{"formula": "Mg3Te2Se", "sg": "Cc, no. 9", "xc": "r²SCAN+rVV10", "volume [Å³/atom]": 31}